{"compound": "In7Pb5", "space_group": "Pmm2", "system": "+0.75% biaxial strain in the (001) plane", "method": "HISS", "theoretical VBM–CBM gap [eV]": 0.0}
{"compound": "Ag3CuSe2", "space_group": "R32", "method": "SevenNet-l3i5 (machine-learned potential)", "bulk modulus K [GPa]": 39}
{"compound": "Zn2Pu", "space_group": "Fd-3m, #227", "method": "rev-vdW-DF2", "remark": "doubtful: it includes the strain energy of another functional's geometry", "enthalpy of formation [eV atom⁻¹]": -0.3}
{"compound": "Ti6AlSnC2", "space_group": "Fm-3m", "method": "optB88-vdW", "density of electronic states g(E) within roughly 0.2 eV on either side of the Fermi level [states/eV per atom]": 0.742}
{"compound": "TiReS4", "space_group": "P-3m1", "method": "DFT (LDA)", "density of electronic states g(E) within roughly 0.4 eV on either side of the Fermi level [states/eV per atom]": 0.621, "maximum local spin moment [μB]": 0.000}
{"compound": "TlGeSbBr6", "space_group": "P312, #149", "method": "PET-OMAD-S (machine-learned potential)", "bulk modulus K [GPa]": 16}
{"compound": "IrSrBaO4", "space_group": "I4mm, #107", "method": "DFT-PBEsol", "remark": "doubtful", "mean atomic volume [A^3/atom]": 14}
{"compound": "ZnAuNi2", "space_group": "P4/mmm, #123", "method": "PET-OMat-S (machine-learned potential)", "elastic constant C44 [GPa]": 90.26, "Voigt-Reuss-Hill Poisson ratio ν_VRH": 0.359, "longitudinal sound speed in the polycrystalline material [km/s]": 4.275, "polycrystalline transverse sound velocity [km/s]": 2.002, "Debye characteristic temperature from elastic data [K]": 283.6}
{"compound": "W3MoO12", "space_group": "I4mm", "method": "SCAN", "median optical transition energy E_med [eV]": 4.614}
{"compound": "Ru3SrBa2O9", "space_group": "R-3m, #166", "method": "DFT-PBEsol", "mean atomic volume [A^3/atom]": 13}
{"compound": "PbHfO4", "space_group": "Cmmm, #65", "method": "TM", "mean atomic volume [A^3/atom]": 13}
{"compound": "SnIn4Se8", "space_group": "R3m, #160", "method": "DFT-r2SCAN", "cell parameter a [angstrom]": 7.963, "cell length c [angstrom]": 19.47, "ρ [g/cm3]": 5.637, "average nearest-neighbour interatomic distance [angstrom]": 2.648, "distance from tin to the closest atom in its first coordination shell [angstrom]": 2.650, "largest Sn–ligand distance in the first coordination shell [angstrom]": 2.828}